Calculated properties

| compound | symmetry | system | theory | remark | result |
|---|---|---|---|---|---|
| α-cristobalite SiO$_{2}$(101) slab with 4.9 single Si–OH groups per square nanometer of surface | - | reaction O-WF5* + glycol → O-WF4(OCH2CH2OH)* + HF (co-reactant's ligand exchange; following O-H* + WF6 → O-WF5* + HF; the grafted W is bonded to one O of the surface), 1.63 nm² supercell | HSE06-D3(BJ)//r2SCAN+rVV10 | - | E$_{LUMO}$ − E$_{vac}$ of the slab after reaction, with any gaseous byproduct removed -3.85 eV |
| F-covered monoclinic HfO$_{2}$($\bar{1}$11), 18.3 F atoms/nm² | - | reaction Hf* + CO(g) → Hf(CO)* at a top Hf atom (originally bonded to 6 F; already out on the surface, 6.3 Å from its lattice site), reconstructed surface, 1.31 nm² cell | rev-vdW-DF2//r2SCAN+rVV10 | not checked against measurements; a state may be metastable; the surface has many rebuilt forms, and lower ones may exist; the surface is metastable, as it has a lower form | ΔE$_{rxn}$ for the ligand-uptake step -0.43 eV |
| HfO$_{2}$ | Pca2$_{1}$ | Mg substitutional on Hf neighboring an O vacancy, charge +1, spin 1/2, on the O site with 3 Hf at a mean 2.10 Å, about C1 symmetry, nucleus: O with 4 Hf at 2.14 to 2.21 Å, 2.69 Å from the atom with the most spin | DD-PBE0 on HSE06 geometries | this charge is never the stable one; the electron may be partly the host's own | isotropic ¹⁷O HFCC -3.90 MHz; anisotropic ¹⁷O hyperfine coupling constant b (A∥ = a + 2b) -4.71 MHz; ¹⁷O NQCC -1.77 MHz; Voronoi spin population of the atom 0.024 electrons |
| clean buckled-dimer Ge(100)-p(2×2) | - | reaction SiH3(NiPr2) → SiH3* + NiPr2* (dissociative adsorption), 1.28 nm² surface cell | RPBE//r2SCAN+rVV10 | r2SCAN+rVV10 missed its lab check on barriers | E$_{a}$ from the adsorbed state 1.22 eV; ΔE‡ measured from the infinitely separated reactants 1.45 eV; reverse barrier 1.05 eV; overall reaction barrier, maximum energy rise from any state to a subsequent state 1.45 eV |
| wurtzite GaN | P6$_{3}$mc | F substitutional on N neighboring a Mn substitutional on Ga, charge +1, spin 5/2, about Cs symmetry, nucleus: Mn with 3 N at 2.02 to 2.03 Å and 1 F at 2.29 Å, part of the defect and with the most spin | PBEsol on HSE06 geometries | not checked against measurements | nuclear quadrupole coupling constant of ⁵⁵Mn 104 MHz |
| zinc blende Si$_{0.5}$Ge$_{0.5}$ | - | Ga substitutional on Si neighboring a Si vacancy, an ordered alloy, charge 0, spin 1/2, about C1 symmetry, nucleus: Ge with 2 Si at 2.43 to 2.45 Å and 1 Ga at 2.56 Å, 3.63 Å from the atom with the most spin | HSE06 hybrid DFT | the isotropic part lacks core polarization | smallest-magnitude principal value of the ⁷³Ge hyperfine tensor -37.8 MHz; ⁷³Ge A-tensor principal component (second largest in magnitude) -38.7 MHz; germanium-73 hyperfine interaction along the principal axis of strongest coupling -45.3 MHz |
| amorphous In-Ga-Zn oxide (In:Ga:Zn = 2:3:1) | - | O atom (bonded to 3 In and 1 Ga; 2.94 Å from the defect) at interstitial H (charge +1; as a hydroxyl; nearest metals Ga at 2.5 Å, In at 2.6 Å, In at 2.8 Å, In at 2.8 Å and In at 3.1 Å) | LAK on r2SCAN geometries | such values missed their lab check; a learned potential made the glass; the sign means little, as η is near 1 | C_Q(¹⁷O) -2.40 MHz |
| NbC | Fm$\bar{3}$m | Zn substitutional on C | r2SCAN meta-GGA | - | q$_{Bader}$(Zn) -0.73 e; magnetic moment on the Zn atom 0 μB; trace of the relaxation volume tensor 9.7 Å3; closest Zn-Nb contact 2.44 angstrom |
| interstitial H in amorphous In-Si oxide (In:Si = 14:1) | - | 152-atom sample no. 4, Fermi level at the conduction band minimum, against ½H2 | HSE06 hybrid DFT | a learned potential made the glass; not checked against measurements | lowest defect formation energy over all sites, charge state +1 -1.34 eV; minimum E$_{form}$ over sites (q = -1, non-hydride structures omitted at q = -1) 1.53 eV |
| single magnesium adatom at an A-type step, with its square microfacet, on Ir(111) | - | - | transition-state theory on r2SCAN+rVV10 | this method missed its lab check on barriers | ledge-diffusion hop rate per path along the step bottom at 25 °C 220000 s⁻¹; ledge-diffusion hop rate per path along the step bottom at 100 °C 6.8e+06 s⁻¹; ledge-diffusion hop rate per path along the step bottom at 250 °C 3.4e+08 s⁻¹; ledge-diffusion hop rate per path along the step bottom at 400 °C 3e+09 s⁻¹ |
| interstitial carbon near the interface between amorphous HfO$_{2}$ and the underlying amorphous InGaZn$_{4}$O$_{7}$ | - | 1.1 Å into the amorphous InGaZn4O7 from interface 2, bonded to 3 O at charge +4, bonded to 1 In + 2 O at charge 0 | r2SCAN meta-GGA | one site in one model; includes a wider rearrangement of the stack; the defect moves or rebonds away from this site; not converged with the cell's size; its depth differs with its charge; the same calculation in HSE06 missed its lab check | U_eff (q = +2) 2.02 eV; U_eff (q = +1) -2.00 eV |
| uncovered GaAs(110) surface | - | reaction MeOH → OMe* + H* (dissociative adsorption), 1.35 nm² surface cell | RPBE//r2SCAN+rVV10 | r2SCAN+rVV10 missed its lab check on barriers | E$_{a}$ from the adsorbed state 1.38 eV; ΔE‡ measured from the infinitely separated reactants 1.07 eV; reverse barrier 0.51 eV |
| c-BN | - | Cl in an interstitial position, charge state +1, free-carrier scattering neglected | r2SCAN + T-matrix and Boltzmann transport | this method missed its lab check on dopants that give free carriers; the defect's scattering is probably a little low; may not be converged in the phonon mesh; rough, as a distortion around the defect is nearly unstable | defect density threshold for 10% suppression of κ$_{ph}$ at T = 300 K 2.1e+18 cm⁻³; defect density threshold for 50% suppression of κ$_{ph}$ at T = 300 K 2.9e+19 cm⁻³ |
| OH⁻-mediated Al–As bond scission in the AlAs model cluster Al(OH)$_{2}$(H$_{2}$O)-AsH$_{2}$ in water | - | 3 more waters included explicitly, 1 mol dm⁻³ etchant, proceeds by hydrolysis | ωB97M-V/C-PCM//B3LYP-D4 | this method missed its lab check; the metal has fewer neighbors than in many solids, so may react far more easily than its film; the metal may hold too few waters; ωB97M-V's barriers on metals are below measured ones | Gibbs free energy barrier at 25 °C (largest rise from the reactants or any preceding minimum) 20.9 kJ mol⁻¹; log10 of the Eyring rate constant per bond (s⁻¹) at 25 °C and 1 M etchant 9.1 |
| pristine (1$\bar{1}$02) face of the α polymorph of Al$_{2}$O$_{3}$ | - | ordered monolayer of the sulfonic acid C18H38O3S (R-SO3H → RSO3* + H*, R = octadecyl, H* on a surface anion), surface density 4.11 molecules per nm², 1 in each cell | rev-vdW-DF2 | this kind of calculation missed its lab check | z$_{max}$(molecules) − z$_{max}$(uncoated surface), excluding H atoms 18.5 angstrom |
| HfO$_{2}$ (Pbcn, SG 60) with lanthanum at 6.25% of cation sites, charge neutrality being kept by oxygen vacancies at 1.56% of oxygen sites | - | epitaxially strained to the (111) plane of the polar phase at +2% biaxial strain, in its own lowest-energy orientation, single Hf$_{30}$La$_{2}$O$_{63}$ SQS | r2SCAN+rVV10 | - | effective coordination number of lanthanum 6.4; mean bond length at La sites 2.407 angstrom; effective coordination number of hafnium 5.8; mean bond length at Hf sites 2.096 angstrom; effective coordination number of oxygen 2.9; mean bond length at O sites 2.104 angstrom |
| reaction Mo(CH2CHCH2)Cp(CO)2* + O* → Mo(CH2CHCH2)(CO)2* + cyclo[CH(O)CHCHCHCH]* on Mo(110) precovered with 4.6 O per nm² | - | surface cell area 1.75 nm² | rev-vdW-DF2 | the barrier may be too low, as DFT didn't follow the whole path; DFT didn't follow the whole path | Mo-C bond length in the transition state (breaking bond) 3.17 angstrom; transition-state C–O distance for the bond being formed 1.45 angstrom; magnitude of the imaginary vibrational wavenumber at the saddle point, slab kept rigid 48 cm^-1; net adsorbate charge at the transition state from Bader analysis -3.35 e; zero-point energy correction to the forward activation energy -0.06 eV |
| Re-for-W substitution in amorphous Ru$_{46}$W$_{28}$N$_{26}$ | - | arithmetic mean over sites | RPBE on r2SCAN geometries | not checked against measurements; a learned potential made the glass; only 2 sites gave a value | E$_{f}$ of the substitutional defect relative to bulk Re and bulk W 0.65 eV |
| H-terminated Si(100)-(2×1) (one H per dimer atom) | - | etch step H(g) → H (on the site's neighbour Si), with none of the surface's bonds parted, though Si-Si is stretched to 2.9 Å (the first reaction of H• near the C-Si back bond of (*Si)2(*SiH)CH; C in place of the reacting Si atom), 1.18 nm² surface cell | r2SCAN+rVV10 | this method missed its lab check on barriers; another bond may react more easily; no saddle was found; semilocal DFT tends to lower or remove radicals' barriers | E$_{a}$ from the start of the path 0.00 eV |
| bare monoclinic-phase ZrO$_{2}$ ($\bar{1}$11) substrate | - | Cl atom (bonded to Si) of intact adsorbed SiH2Cl2, adsorbate coverage of 0.75 per nm² | HSE06 ΔSCF on r2SCAN+rVV10 geometries | not checked against measurements; at best metastable, as a reacted form is lower | ΔBE(Cl 2p3/2) vs. Cl bonded to Si in SiH$_{2}$Cl$_{2}$(g) -3.10 eV |
| Ta(110) bearing 3.3 terrace Br per nm² | - | etch step *TaBr2 + *Br → TaBr3(g) (the Ta is an adatom, and takes Br from the terrace), 1.23 nm² surface cell | rev-vdW-DF2//r2SCAN+rVV10 | not checked against measurements; other bonds change too; the open-shell product is less sure | overall activation energy with desorption included, taken as the largest climb from any state to a later one 5.58 eV |
| gas-phase protolysis Mo(CH2CHCH2)Cp(CO)2 + HBr → MoCpBr(CO)2 + CH3CHCH2 | - | - | ωB97M-V//ωB97X-D3(BJ) | - | κ$_{Eckart}$ (highest TS, 100 °C) 1.9; κ$_{Eckart}$ (highest TS, 200 °C) 1.5; κ$_{Eckart}$ (highest TS, 300 °C) 1.3; κ$_{Eckart}$ (highest TS, 400 °C) 1.2 |
| SiBrCH$_{3}$* dissociation into CH$_{3}$* and SiBr* on W(110) | - | - | rev-vdW-DF2 | this method missed its lab check; the path may rise further; only an estimate, as no saddle converged | forward barrier E$_{a}$,fwd, referenced to the adsorbed reactant 0.20 eV |
| zinc blende InP | - | Ga substitutional on P, charge -1, spin 1/2, about C1 symmetry, nucleus: Ga with 4 In at 2.52 to 2.68 Å, part of the defect and with the most spin | HSE06 hybrid DFT | the isotropic part lacks core polarization | A$_{iso}$(⁶⁹Ga) -63.1 MHz; anisotropic part (A∥ − a$_{iso}$)/2 of the ⁶⁹Ga hyperfine interaction 84.7 MHz |
| wurtzite AlN | P6$_{3}$mc | O in an interstitial position, spin magnetic moments of 1 and 0 μB in charge states -1 and -2, respectively, metastable in charge state -2 | r2SCAN meta-GGA | one charge is never the lowest (negative U); such energies were too low in their lab check | classical (Franck-Condon) emission energy for radiative electron capture at charge -1 0.60 eV; vertical photoionization energy for electron emission from charge state -2 3.74 eV; vertical emission energy for recombination of a valence band hole with the defect in charge state -2 1.17 eV; vertical absorption energy for exciting a valence band electron to the defect at charge -1 4.31 eV |
| N$_{2}$* on Rh(111) with C5H5 preadsorbed at 1.9 nm⁻² | - | surface cell area 1.57 nm² | r2SCAN+rVV10//rev-vdW-DF2 | the same calculation in rev-vdW-DF2 missed its lab check on clean surfaces; the slab's lower magnetic state isn't used | E$_{ads}$ (negative if bound) -0.72 eV |
| (CH$_{3}$)$_{3}$CNH$_{2}$* → CH$_{3}$C(CH$_{2}$)(CH$_{3}$)NH$_{2}$* + H* on Ru(0001) with 1.9 nm⁻² of preadsorbed 1,3-cyclohexadiene | - | 1.59 nm² cell, chd: 1,3-cyclohexadiene | r2SCAN+rVV10//rev-vdW-DF2 | the same calculation in rev-vdW-DF2 missed its lab check on clean surfaces' barriers; the clean surface's cell may differ in width | change in transition-state energy from the clean surface, with both energies relative to the gas 0.53 eV |
| reaction Si$_{2}$H$_{6}$* → 2 SiH$_{3}$* on Si-terminated NiSi$_{2}$(111) precovered with 5.2 CH$_{2}$CHCH$_{2}$ per nm² | - | surface cell area 1.15 nm² | harmonic transition-state theory on optB88-vdW//rev-vdW-DF2 | the same calculation in rev-vdW-DF2 missed its lab check on clean surfaces' barriers; the layer has a lower arrangement that the search missed; the surface itself rearranges; counts from the reactant's rearranged layer; the search may have missed a lower arrangement of the layer; no saddle, and the path may rise further | log10 of the reactive sticking probability at 300 °C, assuming no blocking by the layer -21.0 |
| hexagonal La2O3 | P-3m1 | N on O's site, net spin 1 μB at charge 0 and 0 μB at charge -1 | HSE06 hybrid DFT | the host also self-traps holes; such values missed their lab check | luminescence band width at 0 K for capture of a hole by the defect with charge -1 0.42 eV |
| gas-phase dissociative ionization e⁻ + Zr(NMe2)3(SMe) → Zr(NMe2)3 + SMe⁺ (rearranged) + 2 e⁻ | - | - | B2GP-PLYP-D3(BJ)//ωB97X-D3(BJ) | not checked against measurements | minimum energy thermochemically required for the reaction at 0 K 11.86 eV |
| IrAl$_{3}$ | P6$_{3}$/mmc | mode I cleavage on (0001), isotypic with Na$_{3}$As, fracture between layers 1.24 Å apart, Al exposed on both fracture faces | r2SCAN meta-GGA | not checked against measurements; r2SCAN probably overstates the clean faces' magnetism | sum of the unrelaxed surface energies of the two cleavage faces (γ$_{1}$ + γ$_{2}$) 3.21 J m-2; ideal cleavage strength (rigid separation) 24.0 GPa; opening displacement at peak traction 0.56 angstrom; unrelaxed cleavage energy per broken bond 0.63 eV |
| C_Si + F near the 4H-SiC/SiO$_{2}$ interface (polar faces) | - | in the 4H-SiC, 0.8 Å away from interface 1 with SiO$_{2}$, Si face (0001) | r2SCAN meta-GGA | one site in one model; includes a wider rearrangement of the stack; not checked against measurements | energy required to remove the bound F as a free atom when the Fermi level lies at the 4H-SiC valence band maximum (VBM) 5.92 eV |